Simulation summary

Ta5C6 (space group Cmmm, #65) by PBEsol (remark: doubtful: the cells may differ in a second way, such as a distortion that only some of them made, so their differences needn't come from the stated change) → electronic density of states near the Fermi level (within about 0.4 eV) 0.181 states/eV per atom
WMo11 (space group Immm, #71), +1.8% [001]/[010] shear strain by PBEsol → electronic density of states near the Fermi level (within about 0.4 eV) 0.639 states/eV per atom, strain energy per atom 1.729 meV atom⁻¹, σ_shear 2.032 GPa
Hf2TaVS8 (space group P3m1, #156), at the lattice parameters of Hf2TaZrS8 by rVV10 (remark: doubtful) → electronic density of states near the Fermi level (within about 0.4 eV) 0.417 states/eV per atom
CrCu5 (space group Cm) by r2SCAN → electronic density of states near the Fermi level (within about 0.4 eV) 0.355 states/eV per atom, largest local magnetic moment (spin contribution) 3.406 Bohr magnetons
TiNb3Se8 (space group P-3m1, #164) by LDA → electronic density of states near the Fermi level (within about 0.4 eV) 0.519 states/eV per atom
copper diarsenate (Cu2As2O7) (space group C2/m, #12), ε_[001] = +1.6%, uniaxial by LDA (remark: doubtful: the run may have ended in a false, metastable or unconverged electronic or spin state) → electronic density of states near the Fermi level (within about 0.4 eV) 0.396 states/eV per atom, largest local magnetic moment (spin contribution) 0.001 Bohr magnetons
CaIrRhO6 (space group P-31m, #162) by SOGGA → electronic density of states near the Fermi level (within about 0.4 eV) 0.736 states/eV per atom, spin polarization near the Fermi level 7.50 %, largest local magnetic moment (spin contribution) 0.614 Bohr magnetons
SnMoS4 (space group Pmma, #51) by WC (remark: doubtful: the cell's symmetry or starting geometry may have kept it from a lower structure) → electronic density of states near the Fermi level (within about 0.4 eV) 0.364 states/eV per atom
Ca3NiN3 (space group Cmcm) by AM05 → electronic density of states near the Fermi level (within about 0.4 eV) 0.692 states/eV per atom
Mn4Ru8SbAs3 (space group Pm-3m, #221) by AM05 → electronic density of states near the Fermi level (within about 0.4 eV) 0.609 states/eV per atom, spin polarization near the Fermi level 74.37 %, largest local magnetic moment (spin contribution) 3.343 Bohr magnetons
Nb16CuPt (space group Cmmm, #65), under biaxial strain of +2.4% in the (010) plane by BEEF-vdW → electronic density of states near the Fermi level (within about 0.4 eV) 1.027 states/eV per atom
CsMnC3N3 (space group Fm-3m, #225) by OFR2 → electronic density of states near the Fermi level (within about 0.4 eV) 0.225 states/eV per atom, spin polarization near the Fermi level -97.74 %, largest local magnetic moment (spin contribution) 1.469 Bohr magnetons